DFT results

r2SCAN with spin-orbit coupling, by independent particles and with the shift to HSE06's gap predicts that Y2Te3 (diyttrium tritelluride) (Fddd, orthorhombic) (gap: HSE06, wavelength: 589, thickness: 500) (remark: rough) has an α_SOC(589 nm) of 5.25 per μm.